DFT results

When an oxygen–hafnium divacancy in baddeleyite-type HfO₂ (charge -1, spin 1/2, on the O site with 3 Hf at a mean 2.08 Å, about C1 symmetry, nucleus: O with 2 Hf at 2.12 to 2.19 Å, with the most spin) is calculated with hybrid DFT (HSE06) (remark: this charge is never the stable one), the l = 1 component of the spin population in the atom's PAW sphere is 0.701 electrons.

When near-interface oxygen vacancy in a-ZrO₂/a-Al₂O₃ (4.2 Å into a-ZrO₂ from interface 1, 3 Zr neighbors, EF = E_VBM(a-ZrO₂), O₂ molecule reference) is calculated with hybrid DFT (HSE06) (remark: one site in one model; a nearby site is lower; a lower state of another sort isn't counted; a lower structure may be missing; not checked against measurements), the ΔHf (q = +2) is -2.40 eV.

We ran r2SCAN+rVV10 on erbium-doped TiO₂ anatase (2 Er in place of titanium and 1 vacant oxygen site in 16 formula units) (stress-free P1 structure, lowest-energy arrangement identified, parent anatase axes, a ≤ b) (remark: not checked against measurements; the anatase cell is probably only metastable; functionals disagree on whether it's polar; the cell is polar, so this may be a frozen ferroelectric's response; includes local shifts around the defects) and found that its P_ionic from formal oxidation states is 2.5 μC/cm².

When gaseous GeH3(iPr) (name: isopropylgermane) is calculated with PBE0-D3(BJ)//ωB97X-D3(BJ) (remark: not checked against measurements), the IP_vert is 9.86 eV and the adiabatic ionisation energy is 8.84 eV.

When the reaction CH2CHC* + O* → CHCHC* + OH* on Ir(111) is calculated with harmonic transition-state theory on RPBE//rev-vdW-DF2, the log10 of the forward rate constant in s⁻¹ at 200 °C, per site at unit coverages is -1.0, the log10 of the forward rate constant in s⁻¹ at 300 °C, per site at unit coverages is 1.5, the log10 of the forward rate constant in s⁻¹ at 400 °C, per site at unit coverages is 3.2 and the log10 kb (s⁻¹ per site, unit coverages) at 300 °C is 4.6.

When interstitial O atom in the vicinity of the a-SiO₂/a-InGaZnO₄ interface (0.4 Å into the amorphous InGaZnO4 from interface 2, bonded to 1 O + 1 Si at charge +1, bonded to 1 Si + 1 Zn at charge -2, Fermi level at the VBM of amorphous InGaZnO4, against O2 molecules) is calculated with hybrid DFT (HSE06) (remark: one site in one model; not checked against measurements), the ΔHf (q = +1) is 0.44 eV.

We ran DFT-PBEsol on 4-atom Rh nanocluster on ML h-BN (lowest-energy isomer identified, without surface reaction) (remark: the same calculation in r2SCAN+rVV10 missed its lab check) and found that its Eb = [n E_adatom/slab − E_cluster/slab − (n − 1) E_slab]/n is 1.96 eV, its energy cost of splitting off one atom as an isolated adatom is 3.61 eV, its per-atom energy with the bulk metal as zero is 3.02 eV, its binding energy per atom relative to free atoms (positive = bound) is 3.65 eV and its energy required to break up into separate 2- and 2-atom clusters on the surface is 4.01 eV.

When CH₃CCHC(CH₃)O(ads) → CH₃CCHCCH₃(ads) + O(ads) on Al-terminated RuAl(100) is calculated with r2SCAN+rVV10//rev-vdW-DF2 (remark: the same calculation in rev-vdW-DF2 missed its lab check), the reaction barrier measured from the adsorbed reactant is 0.55 eV.